Simulation summary

We ran LAK on r2SCAN geometries on cubic ZnS (F-43m) with a 1.56% Al fraction on the Zn sublattice (4.0×10²⁰ cm⁻³) (periodic array of neutral dopants, at the undoped r2SCAN lattice, no spin-orbit coupling) (remark: not checked against measurements) and found that its ΔEV on doping (host-core aligned) is -0.025 eV, its spectral weight retained by the valence band edge is 96 %, its aluminum character of the valence band edge is 0.0 %, its doping-induced conduction band edge shift (aligned at the host cores) is -0.034 eV, its unfolded weight at the conduction band edge Ec is 99 % and its Al character at the bottom of the conduction band is 1.1 %.